DFT results

MgO3Zn2 (P3m1), +3% biaxial strain in the (0001) plane; rigid-ion Morse (force field); elastic strain energy 15.37 meV/atom; average in-plane normal stress (+ tensile, − compressive) 6.760 GPa
O5SeTi6 (P-62m), +1% biaxial strain in the (10-10) plane; DFT-r2SCAN; elastic strain energy 2.904 meV/atom; average in-plane normal stress (+ tensile, − compressive) 4.264 GPa
SrZn2MgGa (I4mm); DFT-r2SCAN; c-axis resistivity–mean free path product 14.12 10⁻¹⁶ Ω m²
Sc3Pd2Ni (P4/mmm); MACE-MPA-0 (machine-learned potential); lowest optical phonon frequency at Γ (imaginary shown as negative) 74.06 cm^-1
HfMn2O6 (P-31m); DFT-r2SCAN (remark: not the ground state); D_calc 6.931 g/cm^3; mean nearest-neighbour (NN) spacing 1.908 Å; unit-cell parameter a 4.845 Å; c 4.529 Å; avg. NN distance at the Hf site (6 neighbors) 2.098 Å
Nb2Os (P-3m1); DFT-HSE06; lowest optical phonon frequency at Γ (imaginary shown as negative) 149.7 cm^-1
MoW3 (Cmmm); EAM (force field); mean atomic volume 16 A^3/atom
GeLa2Ni3 (P-6m2), +1% biaxial strain in the (0001) plane; DFT-PBEsol (remark: without LO-TO splitting); highest phonon wavenumber at q = 0 (without LO–TO splitting) 237 cm^-1
Ga3NP2 (Imm2); DFT-PBEsol; incompressibility 105 GPa
MgSe2Zn (P-4m2), at 2 GPa; SOGGA; mean atomic volume 23 A^3/atom
Al2SSn (I-42d); HSE12s; computed direct band gap 1.839 eV
Ge2NbW2Zr (P4mm), on the lattice of ZrNbV2Ge2; HSEsol; average DOS within approximately ±0.2 eV of the Fermi level 0.375 states/eV per atom